Simulation summary

compound & case & theory & remark & result \\
\hline
In-Ga-Zn oxide (amorphous, 3:1:2 metal atomic ratio) & O atom (bonded to 2 In and 1 Ga; 2.91 Å from the defect) at interstitial H (charge -1; as H on metal; nearest metals Zn at 1.8 Å, In at 1.9 Å, In at 2.8 Å, Zn at 3.1 Å and Ga at 3.3 Å) & LAK on r²SCAN geometries & such values missed their lab check; a learned potential made the glass; usually not the lowest form at this charge & quadrupole coupling C_Q of ¹⁷O 4.95 MHz \\
the aqueous cleavage of the Si-O bond of Si(OH)3-OSi(OH)3 (a cluster model of SiO2) by HF & 3 further explicit waters, etchant at 1 mol/L, associative path & r²SCAN-D4/SMD//B3LYP-D4 & this method missed its lab check & Gibbs energy of the reactant complex relative to the separated reactants (25 °C) 2.7 kJ/mol; Gibbs energy of the first transition state relative to the separated reactants (Si-F forms, 25 °C) 47.8 kJ/mol; Gibbs energy of the first intermediate relative to the separated reactants (adduct, 25 °C) 24.4 kJ/mol; Gibbs energy of the second transition state relative to the separated reactants (H transfer, 25 °C) 24.5 kJ/mol; Gibbs energy of the second intermediate relative to the separated reactants (adduct, 25 °C) 25.8 kJ/mol; Gibbs energy of the third transition state relative to the separated reactants (Si-O breaks, 25 °C) 34.6 kJ/mol \\
polar orthorhombic (space group No. 29) ZrO2 co-substituted with Y (6.25% of cation sites) and Gd (6.25% of cation sites) plus compensating O-site vacancies (3.12% of O sites) & σ = 0, Zr28Y2Gd2O62 SQS (one configuration), monodomain, direction 1 = longest axis, direction 3 = +P defined from the fluorite structure & r²SCAN+rVV10 & not checked against measurements; a more distorted form of the stress-free polar phase is lower & elastic constant C44 70 GPa; elastic constant C55 66 GPa; elastic constant C66 98 GPa \\
amorphous InGaZnO4 of low density (5.53 g/cm³) & Zn atom (neighbours O at 2.04, 2.12, 2.24 and 2.25 Å; H at 1.64 Å; nearest metal Ga at 2.92 Å; 1.64 Å from the defect) at interstitial H (charge -1; as H on metal; nearest metals Zn at 1.6 Å, Ga at 2.0 Å, Zn at 3.0 Å, Zn at 3.1 Å and In at 3.2 Å) & r²SCAN & such values missed their lab check; a learned potential made the glass; usually not the lowest form at this charge & quadrupole coupling C_Q of ⁶⁷Zn -22.8 MHz; field-gradient asymmetry η 0.31 \\